Calculated properties

tetragonal ZrTiNi2Ge4 in #99, at 5 GPa | r2SCAN meta-GGA (remark: without LO-TO splitting) | top zone-centre optical mode: 288 cm-1